Simulation summary

When Co2Pt2O7 [Fd-3m] is calculated with DFT (r2SCAN), the ⟨μ_spin(Co)⟩ including induced moments is 2.01 μB.

When Ag3CoF6 [P21/c] is calculated with r2SCAN+U, the ⟨μ_spin(Co)⟩ including induced moments is 4 μB.

We ran DFT (r2SCAN) on YbCr4Al8 [I4/mmm] and found that its ⟨μ_spin(Cr)⟩ including induced moments is 3.3 μB.

When CaMn2F6 [P42/mnm] is calculated with r2SCAN+U, the ⟨μ_spin(Mn)⟩ including induced moments is 5 μB.

When CuU3O10 [P-1] is calculated with r2SCAN+U, the ⟨μ_spin(Cu)⟩ including induced moments is 1 μB.

We ran r2SCAN+U on Mg2MnSnO6 [R3] and found that its ⟨μ_spin(Mn)⟩ including induced moments is 3 μB.

We ran DFT (r2SCAN) on BiNiF6 [P312] and found that its ⟨μ_spin(Ni)⟩ including induced moments is 1.21 μB.

We ran DFT (r2SCAN) on Ba2NdRuO6 [Fm-3m] and found that its ⟨μ_spin(Ru)⟩ including induced moments is 2.9 μB.

When Ti4V [P-1] is calculated with DFT (r2SCAN), the ⟨μ_spin(V)⟩ including induced moments is 1.87 μB.

We ran DFT (r2SCAN) on A-site-ordered perovskite SmCu3Mn4O12 and found that its ⟨μ_spin(Mn)⟩ including induced moments is 2.49 μB.

We ran DFT (r2SCAN) on Mn3Al9Ge [P63/mmc] (remark: With all its spins parallel, the crystal lies 3.6 meV per spin above this order in r2SCAN, which is far more than in the model. So its spins don't follow the model, and none of these values can be relied on) and found that its ⟨μ_spin(Mn)⟩ including induced moments is 1.98 μB.

We ran DFT (r2SCAN) on MgTcF6 [P-31c] and found that its ⟨μ_spin(Tc)⟩ including induced moments is 3 μB.

We ran DFT (r2SCAN) on Ag2Zn2F7 [Fd-3m] and found that its ⟨μ_spin(Ag)⟩ including induced moments is 0.50 μB.

We ran DFT (r2SCAN) on CaCu2O3 [Cmmm] and found that its ⟨μ_spin(Cu)⟩ including induced moments is 0.64 μB.

When Li3Fe(BO3)2 [P-1] is calculated with r2SCAN+U, the ⟨μ_spin(Fe)⟩ including induced moments is 5 μB.

When Mg3Ni3PdO8 [R-3m] is calculated with r2SCAN+U, the ⟨μ_spin(Ni)⟩ including induced moments is 2 μB.